bulk Janus 3R-MoSSe, two-dimensional crystal, layer count 3 by DFT-HSE06 (remark: doubtful) -> electron affinity 3.65 eV
(11-20)-oriented HgZnSSe surface [P3m1, #156], 4.0 Å thick by rSCAN -> electron affinity 3.83 eV
AlBN2 [P3m1], (11-20) surface, 5.7 Å film by DFT-PBEsol -> electron affinity 2.83 eV
(11-20)-oriented ScCuS2 surface [P3m1, #156], 9.3 Å thick by DFT-PBEsol -> electron affinity 3.89 eV
(010)-oriented GaAlN2 surface [Pmc21, #26], 16.5 Å thick by DFT-r2SCAN -> electron affinity 3.40 eV
(100)-oriented SnGe surface [Pmma, #51], H-terminated 6.5 Å slab by DFT-PBEsol -> electron affinity 3.68 eV
(110)-oriented cubic KBH4 surface [F-43m, #216], 9.4 Å thick by PBEsol+D3(BJ) -> electron affinity 1.15 eV
SnGeSe4 [P2/m, #10], two-dimensional crystal, layer count 4 by PBE+D3(BJ) -> electron affinity 5.64 eV
HgZnSeTe [P3m1], (11-20) surface, 6.5 Å film by SCAN -> electron affinity 4.18 eV
(010)-oriented cotunnite-type PbF2 surface, 3.9 Å thick by DFT (LDA) -> electron affinity 2.51 eV
(100)-oriented Bi2Se3 surface [Pnma, #62], 11.7 Å thick by HSE06@PBE -> electron affinity 4.10 eV
(100)-oriented Ga3As2Sb surface [Imm2, #44], 4.1 Å thick by DFT-PBEsol -> electron affinity 3.81 eV
(110)-oriented zincblende SiGe surface [F-43m, #216], H-terminated 7.9 Å slab by SCAN -> electron affinity 3.29 eV
(0001)-oriented SnO2 surface [P3221, #154], 10.6 Å thick by optB88-vdW -> electron affinity 5.75 eV [observed: SnO2 (P42/mnm): electron affinity = 4.8 eV]
(11-20)-oriented In2NP surface [P3m1, #156], 9.7 Å thick by DFT (LDA) -> electron affinity 5.02 eV
RbSrCO3F, (11-20) slab, ca. 8 Å thick by LAK -> electron affinity 1.60 eV